## monoclinic beryllium orthovanadate (space group C2), temperature: 300
HSE06 results
HSE06 BTE lattice thermal conductivity κL in the best-conducting direction at room temperature: 14.12 W m⁻¹ K⁻¹
directionally averaged lattice thermal conductivity κL of the isotopically pure crystal at room temperature from the HSE06 phonon BTE: 10.57 W m⁻¹ K⁻¹
4-phonon scattering normalised by total scattering for heat-transporting modes at room temperature (phonon Boltzmann equation, HSE06 hybrid DFT): 4.5 %
MFP below which phonons contribute 50% of κ_lat at room temperature (HSE06, BTE): 46.6 nm
κph(300 K) along a from HSE06 Boltzmann transport calculations: 13.53 W m⁻¹ K⁻¹
lattice contribution to the thermal conductivity along b at room temperature (Boltzmann transport, HSE06 hybrid functional): 8.38 W m⁻¹ K⁻¹

## Ta3NbN4 (space group P-6m2)
r2SCAN results
shear modulus G: 251 GPa
E-modulus: 608 GPa

## hexagonal beryllium diboride (space group P63mc)
linear response in r2SCAN results
electron-phonon coupling constant λ: 0.39

## cubic BAs (space group F-43m), temperature: 300
r2SCAN+rVV10 results
lattice thermal conductivity κL in the c direction at room temperature from the phonon BTE with the r2SCAN functional: 1426.45 W m⁻¹ K⁻¹
measured: thermal conductivity 1300 W/(m K) (cubic)

## hexagonal Ba2C12HF (space group P-6m2)
r2SCAN results
ρ(300 K) for 8 nm × 8 nm wire (r2SCAN, SOC-corrected where applicable): 13.9 micro-ohm cm
ρph(77 K) from Ziman's formula (r2SCAN, with any SOC correction): 1.41 micro-ohm cm
ħω_p (r2SCAN, incl. any SOC correction): 4.42 eV
resistivity anisotropy ρ_max/ρ_min: 137.91
electron-phonon resistivity at room temperature along the direction of highest conductivity: 6.75 micro-ohm cm

## ScSiO2N (space group C2/m)
r2SCAN results
cell volume per atom: 10.7 Å3/atom

## (10-1) monoclinic Li2BeSnTe4 surface (space group Pm)
r2SCAN+rVV10 results
specific surface energy: 0.29 J/m²

## monoclinic Y3CO (space group C2/m), spin-orbit: if heavy
isotropic Eliashberg theory in r2SCAN results
isotropic Eliashberg Tc (r2SCAN, SOC-corrected where applicable): 0.3 K

## orthorhombic lithium cobaltate (space group Pnma)
r2SCAN results
net spin moment: 0.00 Bohr magnetons per atom

## Mo8O15N (space group P1), wavelength: 555, thickness: 200
PBEsol results
CIE 1976 colour parameter b*: 0.0
metric chroma (C*): 10
flat-surface solar absorptance: 59 %
T_vis (daylight, 200 nm thick film): 1 %
hyperbolic window width ΔE: 0.00 eV
difference in reflectivity between polarization directions at a wavelength of 555 nm: 14 points

## orthorhombic NaHf(CN2)N (space group Cmme)
r2SCAN results
cell volume per atom: 16.6 Å3/atom

## trigonal HfW3O8 (space group P3m1)
r2SCAN+U results
calculated density: 10.25 g/cc